Simulation summary

Compound	System	Functional	Remark	Result
amorphous InGaZnO4 with a surface OH density of 6.9 nm⁻²	band of the O-H stretch of hydrogen-bonded OH bonded to Ga (one mode per cell) at the reacting site before the step O-HfCl3* + H2O → O-HfCl2(OH)* + HCl (earlier: HfCl4 binds at O-H and loses Cl as HCl), 1.2 nm² cell	rev-vdW-DF2	one small patch, and a learned potential made the glass; other bonds also changed, which the equation doesn't show	average length of the bonds undergoing the stretching vibration 0.982 angstrom
rhombohedral LaAlO3	nearest-neighbor V_La–Si_Al pair, in its lowest form at each charge	HSEsol	rough, as the host's stress is far from linear; the supercell may bias an open shell's anisotropy; not checked against measurements	rate of change of the formation energy with equibiaxial tensile strain in (001), charge -1, Fermi level at the top of the valence band 164 meV/%; dE_f/dε for uniaxial stress ∥ [100] (ε > 0 in tension, q = -1, EF = E_VBM, min. over orientations) -35 meV/%; max. dE_f/dε over orientations (uniaxial stress ∥ [100], tensile ε > 0, q = -1, EF = E_VBM) 69 meV/%
initially bare Nb(110), after adsorbing 1.1 F per nm²	reaction 1/2 F2(g) → F(surface), 0.92 nm² cell	r2SCAN+rVV10	this method missed its lab check	avg. reaction energy, zero to current coverage -5.07 eV
Si3H8 on the Si-terminated IrSi(011) surface (axes b < a < c) with a precoverage of 7.6 Cl per nm²	1.57 nm² cell	RPBE//rev-vdW-DF2	the same calculation in rev-vdW-DF2 missed its lab check on clean surfaces	adsorption energy, with more negative values meaning stronger binding 0.21 eV